Calculated properties

Compound	Symmetry	System	Theory	Share of the heat-carrying phonons' scattering that is by four-phonon collisions at 300 K by the Boltzmann equation in r2SCAN+U [%]	Free path beyond which half of the heat is carried at 300 K by the Boltzmann equation in r2SCAN+U [nm]
tetragonal MoLiOF4	P4/n, #85	temperature: 300	r2SCAN+U+rVV10	23.9	5.8